| compound | space group | system | functional | remark | result |
|---|---|---|---|---|---|
| Ta4Mo5 | I4/mmm | Nb substituting for Ta, 1 in 12 | rev-vdW-DF2 | - | density of electronic states g(E) within roughly 0.4 eV on either side of the Fermi level 0.683 states/eV per atom |
| MnAu9Ag2 | P4/mmm | neutral H interstitial, 24-atom cell | DFT-PBEsol | not the ground state | density of electronic states g(E) within roughly 0.4 eV on either side of the Fermi level 0.337 states/eV per atom; electron spin polarization in an energy window around E$_{F}$ -19.40 %; total spin moment m$_{s}$ of the cell 8.807 μ_B; maximum local spin moment 4.140 μ_B |